Calculated properties

When the (0001) surface plane of Mg-Ag compound MgAg₂ [P3̄m1] is calculated with r2SCAN, the electron work function is 4.21 eV. We ran r2SCAN on LaCu3Ga2Rh2O12 [Pn-3] and found that its magnetic moment is 0.00 μB/atom. When HoErLuYO6 [Ibca] is calculated with r2SCAN (remark: 4f moments left out), the magnetic moment is 0.00 μB/atom. When Hf1 O4 Rb2 [C2/c] (spin-restricted) is calculated with r2SCAN, the volume is 17.9 Å³ per atom. When F1 O4 Sc3 [Cc] is calculated with derived from the study of a defect (r²SCAN, against HSE06's band edges), and from the study of self-trapping (r²SCAN, with the carrier's self-interaction removed), the energy to replace an electron hole with H⁺ is -1.42 eV. We ran r2SCAN on NaSi6N4 [Cc] and found that its volume is 13.8 Å³ per atom. We ran r2SCAN on the iron osmium oxide FeOsO₄ [C2/m] and found that its magnetic moment is 0.00 μB/atom. When Heᵢ in sodium orthotantalate [Pmn2₁] is calculated with r2SCAN, the change in total magnetic moment of the cell on adding one He atom is 0.00 μ_B.